crystal & symmetry & functional & volume [Å³/atom] \\
\hline
tin nitride & #220 & PET-OMat-S (machine-learned potential) & 15.3 \\